{"compound": "CsCNS", "space_group": "Pnma, no. 62", "system": "substitutional Sb on the S site, 12.5% Sb-doped", "method": "r2SCAN", "lattice constant a [Å]": 8.103, "lattice constant b [Å]": 6.371, "lattice constant c [Å]": 8.531, "mean distance from the doped site to its nearest neighbour [Å]": 2.077, "change in volume per atom [%]": 3.078}
{"compound": "Nb2CN", "space_group": "P-6m2, no. 187", "system": "substitutional B on the C site, site fraction 1/12", "method": "r2SCAN", "lattice constant a [Å]": 3.010, "lattice constant c [Å]": 5.727, "mean distance from the doped site to its 6 nearest neighbours [Å]": 2.263, "change in volume per atom [%]": 0.483}